| formula | symmetry | system | theory | remark | result |
|---|---|---|---|---|---|
| LaIrPtSi2 | P4/nmm | (100) surface, 8.4 Å film | WC | doubtful: it includes the strain energy of another functional's geometry | surface energy σ 1.69 J/m² |
| SrHN | Cmcm | - | DFT-LDA | - | calculated band gap E_g 1.06 eV |
| Al7PAs6 | R3m | - | r2SCAN meta-GGA | - | unit cell dimension a 3.993 Å; lattice parameter c 68.46 Å |
| NbBiO4(110) surface | Cmc2_1 | 7.6 Å film | MS2 | doubtful: it includes the strain energy of another functional's geometry | surface energy σ 0.48 J/m² |
| NiPd3Se4 | P4_2/m | neutral vacancy on the nickel sublattice (VNi), 32-atom cell | HSE06 hybrid DFT | doubtful: the average over energy may be far from the value at the Fermi level itself, and can even change the other way | N(E) within ~0.4 eV of E_F 0.200 states/eV per atom |
| CsAgTeS3 | P21/c | - | DFT (PBEsol) | without LO-TO splitting | highest-frequency Γ mode without LO–TO splitting 352 cm⁻¹ |
| Zr3S | Cmcm | - | PET-MAD-S 1.6 (machine-learned potential) | - | bulk modulus 111 GPa |
| trigonal Fe3B7O13Cl boracite | - | neutral vacancy on the boron sublattice (VB) (site 3 of 3), 48-atom cell, from the pure elements | DFT (PBEsol) | - | formation enthalpy 4.78 eV |
| Al3BAs2P2 | Cm | - | rev-vdW-DF2 | - | mean atomic volume 19.5 Å^3/atom |
| ZnBa2O3 | C2/c | platinum substituting for zinc (PtZn), 1 in 4 | r2SCAN meta-GGA | - | substitutional energy 3.42 eV |
| MnMgF4(001) surface | C2/c | 5.5 Å film | r2SCAN+rVV10 | - | ionization potential 5.90 eV |
| WRh | P4/mmm | (110) surface, 7.7 Å film | r2SCAN+rVV10 | - | N(E) within ~0.2 eV of E_F 0.995 states/eV per atom |
| In2ZnPt9 | P4/mmm | - | r2SCAN+SOC | - | N(E) within ~0.4 eV of E_F 0.705 states/eV per atom |
| GaCuU | P6_3/mmc | - | MACE-MPA-0 (machine-learned potential) | - | E_form -0.12 eV per atom |
| MoNb3CN2(100) surface | Immm | 10.9 Å film | DFT (PBEsol) | - | calculated band gap E_g 0.00 eV |
| Zr5ScN6 | C2/m | - | SevenNet-l3i5 (machine-learned potential) | - | bulk modulus 236 GPa |
| Bi3Sn4In4Sb | P3m1 | - | HSE06 hybrid DFT | - | N(E) within ~0.4 eV of E_F 0.365 states/eV per atom |
| ordered Ba0.5Sr0.5Cl2(11-20) surface | R-3m | 10.0 Å film | r2SCAN meta-GGA | - | ionization potential 6.51 eV |
| SnGe2Se2Te | Cmc21 | (110) surface, 5.7 Å film | r2SCAN meta-GGA | - | ionization potential 4.60 eV |
| PdNiF6 | R-3 | (10-10) surface, 4.3 Å film | DFT (PBEsol) | - | calculated band gap E_g 0.00 eV |
| IrTi2Si2(010) surface | C2/m | 3.9 Å film | r2SCAN meta-GGA | - | surface energy σ 2.30 J/m² |
| ordered YSc1.5Ga0.5N3(100) surface | C2/m | 13.7 Å film | vdW-DF2 | - | ionization potential 3.49 eV |
| CuPdLa2Ge2 | P-6m2 | neutral vacancy on the copper sublattice (VCu), 24-atom cell | HSE12 | - | N(E) within ~0.4 eV of E_F 0.327 states/eV per atom |
| Y3IrAg2 | P-3m1 | - | r2SCAN meta-GGA | - | unit cell dimension a 4.994 Å; lattice parameter c 6.177 Å; D_calc 8.396 g/cm^3; nearest-neighbor distance averaged over all atoms 3.024 Å; minimum nearest-neighbour distance 3.022 Å |